We ran PBE on GaAlN2 (P4/mmm) and found that its volume is 9.1 Å3/atom.
We ran PET-MAD-S 1.6 (machine-learned potential) on TlGaAs₂ (P4/mmm) and found that its elastic stiffness constant C11 is 67.52 GPa, its elastic stiffness constant C12 is 35.30 GPa, its elastic stiffness constant C13 is 28.21 GPa, its elastic stiffness constant C33 is 69.95 GPa and its elastic stiffness constant C44 is -22.20 GPa.
When MgZn₃O₄ (P3m1) (ε_biax = +1% in the (0001) plane) is calculated with PBE (remark: doubtful), the one-third of the trace of the high-frequency dielectric tensor is 4.457.
When RbPbI₂Br (P4/mmm) (at 2 gigapascals) is calculated with LDA, the CBM effective mass is 0.14 m_e.
We ran PBE on Pb₂ZrTiO₆ (P4/mmm) (P4/mmm starting geometry) and found that its elastic stiffness constant C13 is 100.3 GPa, its elastic stiffness constant C33 is 282.8 GPa, its elastic stiffness constant C44 is 76.79 GPa, its ν (Hill average) is 0.282, its isotropic aggregate VP is 5.881 km/s and its transverse acoustic velocity vT in polycrystalline form is 3.241 km/s.
When B1 NaBr (ε_biax = -1.2% in the (001) plane) is calculated with HSE06@PBE, the calculated Eg is 5.21 eV. Experiment gives unstrained NaBr (NaCl structure, Fm-3m) a band gap of 7.5 eV.
When Pt₂CuAl (P4/mmm) (uniaxially strained by +3.6% along [001]) is calculated with r2SCAN+rVV10, the calculated Eg is 0.00 eV.
When Cd₂MnTe₃ (Cm) (uniaxially strained by +3% along [010]) is calculated with PBEsol+U, the maximum local spin moment is 4.491 Bohr magnetons.
When HgIn₂As₂Br₂ (C2) (shear strain of +1.12% between the [001] and [010] directions) is calculated with PBE, the calculated Eg is 1.25 eV.
We ran PBEsol on Ti2GeO6 (C222) (+2.4% uniaxial strain along [100], other dimensions held) and found that its total (electronic + ionic) dielectric constant is 7.2.
We ran PET-OMat-S (machine-learned potential) on Sc2In2AlN5 (I4mm) (+1.6% uniaxial strain along [001]) and found that its volume is 11.8 Å3/atom.
When TaNb₂N₃ (P6̄m2) (uniaxially strained by -1% along [112̄0]) is calculated with MACE-MPA-0 (machine-learned potential), the strain energy is 1.785 meV per atom and the stress along the uniaxial loading direction (positive for tension) is -5.225 GPa.
We ran PBEsol on In4NSb3 (Cm) and found that its enthalpy of formation is 0.10 eV/atom.
We ran PW91 on Sr₂Fe₂OS₂F₂ (I4/mmm) (spin-restricted) and found that its D(E) averaged from about 0.2 eV below to about 0.2 eV above EF is 1.119 states/eV per atom.
We ran PBEsol on Ba₂InTaO₆ (P4/mmm) (ε_biax = -1.5% in the (110) plane) and found that its strain perpendicular to the (110) plane is 1.047 %.
We ran SevenNet-0 (machine-learned potential) on HfZrTi₄N₆ (C2/m) (uniaxially strained by +0.8% along [001]) and found that its volume is 10.4 Å3/atom.